RbPrS2 [R-3m] (+1.5% biaxial strain in the (0001) plane) was studied in PBEsol, where its net magnetic moment μ equals 0.50 μ_B/atom.